Task: estimate the PBEsol result for HfO2: monoclinic HfO2 with 2 C and 1 N added, and 1 O removed, in charge state +1, structure 6cff34.
Answer: energy from the start 0.88 eV

Task: estimate the r2SCAN result for a (0001) slab of MgAu3 (space group No. 194).
Answer: surface energy 0.92 J/m²